DFT results

When 1T-SnS2 monolayer, free-standing, with one top-side S point vacancy and one Y atom (at the saddle point for penetration through the sheet) is calculated with r2SCAN+rVV10, the sheet deformation energy is 5.08 eV.

When Au single atom on a free-standing 1H-WSe2 monolayer with a single O-for-Se substitution in the top Se layer (at the saddle point for penetration through the sheet) is calculated with r2SCAN+rVV10, the sheet deformation energy is 6.61 eV.

We ran r2SCAN+rVV10 on lone nickel adatom on suspended monolayer 1H-WS2 with one W and three of its coordinating S atoms missing, cut from the upper surface (at the saddle point for penetration through the sheet) and found that its sheet deformation energy is 0.87 eV.

When Sn adatom on free-standing graphene with a F-passivated six-atom pore (one ring missing), one F on each of the 6 rim atoms (at the saddle point for penetration through the sheet) is calculated with r2SCAN+rVV10 (remark: the highest hop lies on one face, not in the crossing), the sheet deformation energy is 2.92 eV.

When one Cu atom on a free-standing trigonal-prismatic (1H) MoS2 monolayer missing two adjacent S atoms from its upper face (at the saddle point for penetration through the sheet) is calculated with r2SCAN+rVV10, the sheet deformation energy is 4.36 eV.

We ran r2SCAN+rVV10 on lone K atom on a substrate-free pristine 1T-ZrS2 single layer (at the saddle point for penetration through the sheet) and found that its sheet deformation energy is 4.34 eV.

When one Zr atom on freestanding single-layer h-BN with an isolated N monovacancy (at the saddle point for penetration through the sheet) is calculated with r2SCAN+rVV10, the sheet deformation energy is 7.74 eV.

When Ru single atom on a free-standing 1H-WS2 monolayer with a single O-for-S substitution in the top S layer (at the saddle point for penetration through the sheet) is calculated with r2SCAN+rVV10, the sheet deformation energy is 7.94 eV.

When one In atom on free-standing monolayer 1H-MoS2 with two neighbouring S vacancies in the upper face (at the transition state for passing through) is calculated with r2SCAN+rVV10, the sheet deformation energy is 5.73 eV.

We ran rev-vdW-DF2 on single Mg atom on freestanding pristine monolayer 1H-NbS2 (at the saddle point for penetration through the sheet) and found that its sheet deformation energy is 4.95 eV.

We ran r2SCAN+rVV10 on one Ir atom on free-standing pristine monolayer WSe2 in the 1H phase, under 6% biaxial tension (at the saddle point for penetration through the sheet) and found that its sheet deformation energy is 4.03 eV.

When one Zn atom on a free-standing trigonal-prismatic (1H) MoS2 monolayer missing one S atom from its upper face (at the saddle point for penetration through the sheet) is calculated with r2SCAN+rVV10, the sheet deformation energy is 5.76 eV.

When one Pd atom on free-standing pristine monolayer MoS2 in the 1H phase, under 6% biaxial tension (at the saddle point for penetration through the sheet) is calculated with r2SCAN+rVV10, the sheet deformation energy is 4.46 eV.

We ran r2SCAN+rVV10 on 1T-PtSe2 monolayer, free-standing, with one top-side Se point vacancy and one Cs atom (at the saddle point for penetration through the sheet) and found that its sheet deformation energy is 5.41 eV.

When single Cr atom on freestanding 1H-phase MoSe2 monolayer with both Se atoms removed from each of two neighbouring columns (at the saddle point for penetration through the sheet) is calculated with r2SCAN+rVV10, the sheet deformation energy is 1.23 eV.

When one Hf atom on free-standing graphene with a four-atom hole (one C and its three neighbours) whose 6 rim atoms each carry one H (at the transition state for passing through) is calculated with r2SCAN+rVV10, the sheet deformation energy is 1.65 eV.